DFT results

Task: estimate the PBE+D3(BJ) result for a sheet of NbSnSeS3 (Pm) (1 layer).
Answer: formation energy -0.6 eV per atom